Simulation summary

We ran PBEsol (partly with r2SCAN force constants) + T-matrix and Boltzmann transport on Mg on B's site in BN (F-43m) (charge +1, 2 unpaired electrons, no free-carrier scattering) (remark: the same calculation in r2SCAN missed its lab check on dopants that give free carriers; the defect's scattering is probably a little low; leaves out scattering by the defect's spin or reorientation; rough, as its spin state depends on the k-points) and found that its phonon thermal conductivity at 300 K and a defect density of 1 × 10¹⁷ cm⁻³ is 865 W/mK, its lattice component of the thermal conductivity at 300 K with 1 × 10¹⁸ defects per cm³ is 836 W/mK, its lattice thermal conductivity κ_l (300 K, 1e19 defects/cm³) is 686 W/mK, its k_ph (300 K, defect conc. 1e20 cm⁻³) is 370 W/mK and its phonon thermal conductivity at 300 K and a defect density of 1 × 10²¹ cm⁻³ is 129 W/mK. When Ir-on-Ir(111) thermal ALD with an Ir(EtCp)(1,3-cyclohexadiene) half-cycle followed by the NH3 half-cycle (doses: 10 Pa for 2 s then 100 Pa for 10 s, with 5 s purges, chd: 1,3-cyclohexadiene) is calculated with a mean-field microkinetic model on rev-vdW-DF2 (worse than guessing on published processes) (remark: this model missed its lab check; the model has no sink for the precursor's carbon, so any that stays limits growth; no growth of Ir, with solid C favoured; that may be false, as this functional puts deposition too far uphill), the net growth per cycle (GPC) of Ir at 100 °C is 0.00 atoms/nm², the net growth per cycle (GPC) of Ir at 200 °C is 0.00 atoms/nm² and the net growth per cycle (GPC) of Ir at 300 °C is 0.00 atoms/nm². When Cu on Si's site in zinc-blende SiGe (F-43m) (an ordered alloy, charge -2, spin 1/2, about Cs symmetry, nucleus: Cu with 4 Ge at 2.32 to 2.36 Å, part of the defect, 2.36 Å from the atom with the most spin) is calculated with r2SCAN on HSE06 geometries (remark: not checked against measurements), the copper-63 quadrupolar coupling constant is -39.9 MHz. When the gas-phase dissociative electron attachment e⁻ + GaCl(OMe) → GaCl⁻ + OCH3 is calculated with PBE0-D3(BJ)//ωB97X-D3(BJ) (remark: not checked against measurements), the thermochemical reaction threshold ΔE(0 K) is 1.12 eV. When the antipolar Pbca phase of HfO2 with Y and Ta substituted on 6.25% and 6.25% of the cation sites, respectively (no applied stress, one SQS realization with cell contents Hf28Y2Ta2O64) is calculated with r2SCAN+rVV10 (remark: not checked against measurements), the ΔE vs. Pca2_1 is -19.2 meV per formula unit. When the gas-phase dissociative ionization e⁻ + Se(tBu)Cl → Se(tBu) + Cl⁺ + 2 e⁻ is calculated with B2GP-PLYP-D3(BJ)//ωB97X-D3(BJ) (remark: not checked against measurements), the thermochemical reaction threshold ΔE(0 K) is 15.56 eV. We ran PBE0-D3(BJ)//ωB97X-D3(BJ) on the gas-phase dissociative ionization e⁻ + Si(OMe)3(StBu) → Si(OMe)3 + StBu⁺ (rearranged) + 2 e⁻ (remark: not checked against measurements) and found that its thermochemical reaction threshold ΔE(0 K) is 10.24 eV. We ran ωB97M-V/C-PCM//B3LYP-D4 on GeH(GeH3)(OH)-H oxidation at the Ge-H bond (Ge cluster model, oxidant: H2O2, solvent: water) (concerted oxidation with 3 additional explicit waters, etchant concentration 1 mol L⁻¹) (remark: this method missed its lab check; probably too high, as this functional overestimates saddles with a long O-O bond) and found that its ΔG‡ vs separated reactants (Ge–O and H–O formation, Ge–H and O–O cleavage, transfer of 4 H, 25 °C) is 164.4 kJ/mol. When an isolated system of one neutral aluminum atom and one neutral gallium atom (lowest state identified, atoms colliding head-on, vs. initial relative kinetic energy) is calculated with scalar-relativistic LDA (remark: not checked against measurements), the r_min at 1000 eV is 0.4605 Å and the r_min at 3000 eV is 0.3066 Å. We ran r2SCAN+rVV10 on an orthorhombic (Pca2_1) Hf0.5Zr0.5O2(001) ferroelectric capacitor with B-terminated TiB2(0001) electrodes at zero bias (8 cation planes thick, ordered alloy, AlB2-type TiB2 strained to fit the film, abrupt single-domain model, polarization counted from cubic fluorite, at the interface that the polarization points toward) (remark: not checked against measurements; the film reconstructed here) and found that its N_contacts/A for O(film)–B(electrode) is 5.0 per nm², its shortest O(film)–B(electrode) distance is 1.50 Å, its average O(film)–B(electrode) contact distance is 1.52 Å, its N_contacts/A for Hf(film)–B(electrode) is 16.4 per nm², its shortest Hf(film)–B(electrode) distance is 2.50 Å and its average Hf(film)–B(electrode) contact distance is 2.73 Å. We ran ωB97M-V/SMD//B3LYP-D4 on HF2⁻-mediated Zr–O bond scission in the ZrO2 model cluster ZrF3-OZr(OH)3 in water (with 3 extra explicit water molecules and 1 M etchant, route where the new group first attaches to the metal) (remark: this method missed its lab check; the change with temperature is unreliable; the metal has fewer neighbors than in many solids, so may react far more easily than its film; the metal may hold too few waters; ωB97M-V's barriers on metals are below measured ones; forms with a further bridge, which can be much lower, were left out) and found that its Gibbs free energy of activation ΔG‡ at 80 °C for the greatest climb from the reactants or any previously reached minimum is 50.5 kJ/mol and its log10 of the per-bond transition state theory rate in s⁻¹ at 80 °C in 1 M etchant is 5.4. We ran harmonic transition-state theory on rev-vdW-DF2 on the reaction H2* → 2 H* on Ru(0001) precovered with 1.3 chd per nm² (1.59 nm² cell, chd: 1,3-cyclohexadiene) (remark: this method missed its lab check on clean surfaces' barriers; the search may have missed a lower arrangement of the layer) and found that its log10 of the forward rate constant in s⁻¹ at 200 °C is 12.7, its log10 of the forward rate constant in s⁻¹ at 300 °C is 12.8, its log10 of the forward rate constant in s⁻¹ at 400 °C is 12.9, its 300 °C reverse rate constant per site at unit coverages, log10(k/s⁻¹) is 7.2 and its log10(s_r) at 300 °C, with s_r the reactive sticking coefficient without blocking by the layer is 0.0.